DFT results

Q: What does DFT-PBEsol give for ZrO2 (polar orthorhombic Pca2₁) doped with Ba on 3.12% of the cation sublattice and charge-balanced by vacancies on 1.56% of O sites ((001) layer under equibiaxial strain of +2%, one Zr31BaO63 special quasi-random cell, domain-wall-free switching through Pbcm with oxygen displaced across the cation layers) (remark: not checked against measurements)?
A: The activation barrier for ferroelectric switching is 137.4 meV per formula unit, the energy of the polarization-reversed state with respect to the starting state, for a fixed dopant arrangement is -0.1 meV per formula unit and the Ps = ΔP/2 along the c axis is 67.1 μC/cm2.

Task: estimate the HSE06 on r2SCAN+rVV10 geometries result for wurtzite AlN co-doped with Mg (8.33% of cation sites) and Ti (8.33% of cation sites) ((0001) film with εxx = εyy = 0% in the film plane, one Al40Mg4Ti4N48 SQS supercell, all dipoles reversed together via the layered hexagonal structure) (remark: not checked against measurements).
Answer: activation barrier for ferroelectric switching 316.3 meV per formula unit

Task: estimate the r2SCAN+rVV10 result for polar orthorhombic (Pca21) ZrO2 with Lu on 3.12% of the cation sites and Ta on 3.12% of the cation sites (stress-free, one quasi-random Zr30LuTaO64 cell, uniform polarization reversal with the polar and spacer layers swapping roles) (remark: not checked against measurements; the band's highest image may be no saddle; another path to the same state is lower).
Answer: activation barrier for ferroelectric switching 102.8 meV per formula unit

Q: What does r2SCAN+rVV10 give for orthorhombic HfO2 (Pca21, No. 29) with 12.5% of its cations replaced by Al, one (001) cation plane being filled before the adjacent one is started, and 3.12% of its O sites left vacant to balance the charge (unclamped Hf28Al4O62 supercell, homogeneous polarization inversion that interconverts the polar and nonpolar layers) (remark: not checked against measurements)?
A: The activation barrier for ferroelectric switching is 48.3 meV per formula unit, the energy of the polarization-reversed state with respect to the starting state, for a fixed dopant arrangement is 35.0 meV per formula unit and the Ps = ΔP/2 along the c axis is 36.3 μC/cm2.